Q: What does HISS give for Hf₂PdCu (110) (P4/mmm) (9.2 Å film)?
A: The electron work function is 4.19 eV.

Task: estimate the DFT-PBEsol result for Co₂AuCu₃Sn₆ (11-20) (P312) (10.6 Å film).
Answer: electron work function 4.37 eV